Simulation summary

Rb<sub>2</sub>Pt [No. 194] | r2SCAN+rVV10 | density: 6.28 g/cm³ | energy above competing phases: 148 meV/atom | cohesive energy: 2.56 eV/atom